With GGA-PBEsol, we obtain for MnPd$_{3}$Au$_{2}$Ni$_{6}$ [Pmm2] (remark: doubtful) a density of states within about 0.4 eV of the Fermi level of 1.416 states/eV per atom, a largest spin moment on one atom of 3.327 μB and an energy of mixing from MnPd5Ni6 and MnAu5Ni6 in the Pmm2 structure of 1.304 meV/atom.
Calculations on a (001) thin film of Fe$_{5}$Ni$_{6}$Ge (film thickness ~10 Å, plane indexed on the ordered lattice, Co replacing the outermost Fe atoms) with DFT-LDA yield a magnetic moment of 1.14 μB per atom.